Compound & Symmetry & Case & Functional & Result \\
\hline
gallium(II) sulfide & - & atomically thin sheet & PET-OMat-S (machine-learned potential) & E$_{form}$ -0.63 eV/atom \\
Ti2NTe & Pmm2 & on the lattice of Hf2NTe & LDA & near-Fermi-level density of states (DOS, window half-width ≈ 0.2 eV) 1.048 states/eV per atom; largest local magnetic moment (spin contribution) 0.000 μ_B \\